First-principles data

1. B19 WIr: r2SCAN bulk modulus 359 GPa
2. Ga3AlBSb5 (R3m): r2SCAN bulk modulus 59 GPa
3. rock-salt indium phosphide: PBEsol bulk modulus 86 GPa [measured: bulk modulus 130 GPa (NaCl, high-pressure phase, extrapolated to zero pressure, ADXD)]
4. ZnAl4As4S (R3m): PET-OMAD-S (machine-learned potential) bulk modulus 68 GPa